Calculated properties

MEAM (force field) gives Ti₂Pt₃ (No. 63) a volume per atom of 16 Å3/atom.